{"formula": "wurtzite OZn", "sg": "P63mc", "case": "Mn dopant on a Zn site, charge +1, spin 2, about Cs symmetry, nucleus: Zn with 4 O at 1.95 to 2.02 Å, 3.26 Å from the atom with the most spin, mean of 2 alike", "xc": "HSE06 hybrid DFT", "remark": "the isotropic part lacks core polarization", "isotropic ⁶⁷Zn hyperfine coupling a [MHz]": 1.69, "axial ⁶⁷Zn hyperfine coupling b (A∥ = a + 2b) [MHz]": 0.20}